ZrO2 (space group Pca21), Y on Zr's site / r2SCAN with HSE06 band edges (remark: this method missed its lab check) / lowest thermodynamically stable charge state: -1 e